Calculations on the (001) surface of SrMgO2 [Pnma] (11.4 Å film) with PBE yield an ionization energy of 5.5 eV.
With PBE, we obtain for the (111) surface of cubic strontium fluoride (10.1 Å film) an ionization energy of 7.7 eV. When SrF2 (Fm-3m) is measured, the ionisation energy is 10.96 eV (printed as work function, Fermi energy plus half the gap).
With revPBE, we obtain for a neutral Ta vacancy in WTaO4 [P-421m] (24-atom cell, from the pure elements) (remark: doubtful: it includes the strain energy of another functional's geometry) a formation energy of 2.4 eV.
With PBEsol, we obtain for the (010) surface of monoclinic strontium zinc tungstate (8.4 Å film) an ionization energy of 5.9 eV.
With SevenNet-0+D3(BJ) (machine-learned potential), we obtain for the V(K)⁰ defect in elpasolite dipotassium sodium hexafluoroaluminate (40-atom cell, from the pure elements) a formation energy of 5.3 eV.
With PBE, we obtain for PdAuSn2 [P-3m1] a formation energy of -0.4 eV/atom.
Calculations on the (110) surface of Cu4OSe [P-43m] (13.2 Å film) with PBE (remark: doubtful: it includes the strain energy of another functional's geometry) yield a surface energy of 0.2 J/m2.
Calculations on the Ga(As)⁰ defect (site 3 of 6) in InGa2As3 [P3m1] (36-atom cell) with r2SCAN (remark: doubtful: the moment doesn't fit the electron count, so bands are partly filled on this k-mesh) yield a net spin moment of the cell of 1.556 μB and a largest spin moment on one atom of 0.199 μB.